DFT results

| Compound | Space group | System | Functional | Remark | Result |
|---|---|---|---|---|---|
| In$_{5}$As$_{2}$Sb$_{3}$ | C2/m, monoclinic | v$_\text{In}^{×}$ (site 3 of 3), supercell of 30 atoms | PBEsol | - | electronic density of states near the Fermi level (within about 0.4 eV) 0.471 states/eV per atom |
| La3Zn2Sn2 | Immm | neutral Sn interstitial, 35-atom cell | r²SCAN+SOC | doubtful: a label or description may not fit the structure that was computed | electronic density of states near the Fermi level (within about 0.4 eV) 0.675 states/eV per atom |
| Ba$_{8}$Sb$_{5}$Te | I$\bar{4}$, tetragonal | N$_\text{i}^{×}$, supercell of 28 atoms | r²SCAN+SOC | - | electronic density of states near the Fermi level (within about 0.4 eV) 0.599 states/eV per atom |
| Zr$_{2}$Ge$_{3}$SiN$_{8}$ | Imm2, orthorhombic | v$_\text{N}^{×}$ (next to 3 Ge), supercell of 28 atoms | PBEsol | - | electronic density of states near the Fermi level (within about 0.4 eV) 0.130 states/eV per atom |
| Nb$_{7}$TaAsP$_{7}$ | P2, monoclinic | Ta$_\text{Nb}^{×}$ (site 1 of 5), supercell of 32 atoms | HSE06 | - | electronic density of states near the Fermi level (within about 0.4 eV) 0.148 states/eV per atom |
| Ag$_{6}$La$_{2}$Ca | P6/mmm, hexagonal | - | r2SCAN | - | electronic density of states near the Fermi level (within about 0.4 eV) 0.649 states/eV per atom |
| Mn$_{2}$TaSi | Fm$\bar{3}$m, cubic | - | HSE06 | - | electronic density of states near the Fermi level (within about 0.4 eV) 0.454 states/eV per atom; spin polarisation near the Fermi level -99.90 %; maximum site-projected spin moment 0.779 Bohr magnetons |
| Ni8Au | I4/mmm | - | AM05 | - | electronic density of states near the Fermi level (within about 0.4 eV) 1.549 states/eV per atom; spin polarisation near the Fermi level -62.46 %; maximum site-projected spin moment 0.580 Bohr magnetons |
| Pt$_{3}$Rh | Pm$\bar{3}$m, cubic | Pd$_\text{Pt}$, 3.7% Pd doping | r2SCAN | - | electronic density of states near the Fermi level (within about 0.4 eV) 1.553 states/eV per atom |
| Sc$_{4}$Ge$_{2}$Sb | I$\bar{4}$2d, tetragonal | Al$_\text{Ge}$, 1 out of 8 | r2SCAN | - | electronic density of states near the Fermi level (within about 0.4 eV) 0.708 states/eV per atom |
| LaRh6Ge3As | P-6m2 | Bi substituting for Ge, 1 in 9 | HSE06 | - | electronic density of states near the Fermi level (within about 0.4 eV) 0.279 states/eV per atom |
| Sn$_{2}$Rh$_{2}$Sr | Cmme, orthorhombic | - | N12 | - | electronic density of states near the Fermi level (within about 0.4 eV) 0.600 states/eV per atom |
| Pt$_{2}$Nb$_{2}$S$_{4}$Te$_{3}$Se | P1, triclinic | - | r²SCAN+D3(BJ) | - | electronic density of states near the Fermi level (within about 0.4 eV) 0.484 states/eV per atom; energy of mixing ΔE$_{mix}$ (reference states: NbPtS$_{2}$Se$_{2}$ and NbPtS$_{2}$Te$_{2}$, both in space group Cm) -6.986 meV/atom |
| Ga$_{2}$Ca$_{2}$Sr | I4/mmm, tetragonal | Ba$_\text{Sr}$, 1 out of 5 | r2SCAN | - | electronic density of states near the Fermi level (within about 0.4 eV) 0.779 states/eV per atom |
| V$_{8}$N | P4$_{2}$/mnm, tetragonal | - | r²SCAN+D3(BJ) | - | electronic density of states near the Fermi level (within about 0.4 eV) 0.964 states/eV per atom |
| Ba4Ag2Ga | R-3m | neutral Ag-on-Ga antisite, 28-atom cell | r2SCAN | - | electronic density of states near the Fermi level (within about 0.4 eV) 0.773 states/eV per atom |
| NbHf$_{2}$TiO$_{8}$ | Pmm2, orthorhombic | Zr$_\text{Hf}$ (site 2 of 2), 1 out of 4 | r2SCAN | - | electronic density of states near the Fermi level (within about 0.4 eV) 0.134 states/eV per atom |
| Y$_{3}$O | P6$_{3}$22, hexagonal | v$_\text{O}^{×}$, supercell of 24 atoms | PBEsol | - | electronic density of states near the Fermi level (within about 0.4 eV) 1.145 states/eV per atom |
| Ga$_{3}$AuCa$_{4}$ | Pmm2, orthorhombic | - | HSE06 | - | electronic density of states near the Fermi level (within about 0.4 eV) 0.499 states/eV per atom |
| MnAl12 | Im-3 | Cr substituting for Mn, 1 in 4 | MS-B86bl | - | electronic density of states near the Fermi level (within about 0.4 eV) 0.298 states/eV per atom |
| Pd$_{3}$MgSr$_{2}$Ge$_{4}$ | P$\bar{4}$m2, tetragonal | Mg$_\text{Ge}^{×}$ (site 1 of 3), supercell of 30 atoms | HISS | - | electronic density of states near the Fermi level (within about 0.4 eV) 0.363 states/eV per atom |
| GaInLa$_{2}$ | P4/mmm, tetragonal | Zn$_\text{Ga}$, 1 out of 8 | PBEsol | - | electronic density of states near the Fermi level (within about 0.4 eV) 0.732 states/eV per atom |
| Sn$_{3}$GaIn$_{12}$ | P4/mmm, tetragonal | - | PBEsol | doubtful | electronic density of states near the Fermi level (within about 0.4 eV) 0.497 states/eV per atom |
| Al$_{4}$Cu$_{2}$NiIr | Cmm2, orthorhombic | Cu$_\text{Al}^{×}$ (site 2 of 3), supercell of 32 atoms | r²SCAN+rVV10 | - | electronic density of states near the Fermi level (within about 0.4 eV) 0.223 states/eV per atom |